Calculated properties

* Hf2Si, (100) thin film, ~10 Å thick, outermost Hf replaced by Zr: r²SCAN E_vac − E_F 2.7 eV